We ran r2SCAN+U shifted to the HSE06 gap on Zn2Fe3VO8 [No. 12] and found that its refractive index n (λ → ∞) is 2.21, its optical dielectric constant is 4.86, its index of refraction at 589 nm is 2.66, its long-wavelength birefringence is 0.096, its Δn(589 nm) is 0.836 and its lowest photon energy with direct absorption coefficient α_dir ≥ 1 μm⁻¹ is 2.08 eV.

When Ag2Au4Sn [Cmmm] is calculated with DFT (r2SCAN), the 450 nm reflectance is 61 %, the 550 nm reflectance is 74 %, the 633 nm reflectance is 78 % and the 650 nm reflectance is 79 %.

We ran r2SCAN+rVV10 on ikunolite (Bi4S3) and found that its bulk modulus B is 37 GPa.

When Y2Cu3AgGa4 [P-4m2] is calculated with DFT (r2SCAN), the principal component of the electric field gradient at the yttrium site is 3.32 ×10²¹ V/m², the η of the EFG at Y is 0.03, the principal component of the electric field gradient at the silver site is -2.05 ×10²¹ V/m² and the η of the EFG at Ag is 0.00.

When MoO3 [No. 33] is calculated with r2SCAN shifted to the HSE06 gap, the RI at 589 nm (along a) is 2.31, the refractive index along the b axis at 589 nm is 2.51 and the refractive index at 589 nm for light polarized along c is 2.59. Experiment gives MoO3 (Pnma) a refractive index of 2.3.

We ran DFT (r2SCAN) on Cu5Ge [No. 65] and found that its unscreened plasma frequency is 7.69 eV, its Fermi-surface rms average of vF is 9.80 ×10⁵ m/s, its figure of merit ρ0λ is 8.35 ×10⁻¹⁶ Ω m², its smallest intraband plasma frequency is 7.32 eV, its max. plasma freq. is 8.20 eV and its product of bulk resistivity and mean free path (ρ0λ) along the optimal axis is 7.45 ×10⁻¹⁶ Ω m².

We ran DFT (r2SCAN) on Pd2HfSb [No. 123] and found that its volume is 18.6 A^3/atom.

We ran r2SCAN+rVV10 on Ba3SrIr [Cc] (remark: metallic, and in good metals electrons carry most of the heat) and found that its Pugh's ratio B/G is 1.70, its longitudinal sound velocity is 2.09 km/s, its speed of sound (transverse waves) is 1.20 km/s, its mean sound speed is 1.33 km/s, its Debye temperature TD is 108 K and its amorphous limit of the lattice thermal conductivity is 0.19 W/m·K.

When La3B2N5 [No. 14] is calculated with hybrid DFT (HSE06), the theoretical band-gap energy is 2.01 eV.

We ran r2SCAN+SOC on YCuO3 [No. 62] and found that its r²SCAN energy gap with spin-orbit interaction is 0.47 eV.

We ran DFT (r2SCAN) on SrCu(OH)4·H2O [No. 13] and found that its n-type DOS effective mass is 10 m0, its Nc at room temperature is 8e+20 cm⁻³, its energy difference from the first conduction band to the next with the same spin is 0.00 eV, its valence band DOS mass is 20 m0, its effective density of states in the valence band at room temperature is 2.2e+21 cm⁻³ and its VB1–VB2 splitting in the spin channel of the VBM is 0.00 eV.

We ran r2SCAN+U on ZnCoPuO6 [No. 163] and found that its ΔE_hull is 123 meV atom⁻¹, its density ρ is 7.83 g/cc and its ΔEf with SOC is -1.925 eV/atom.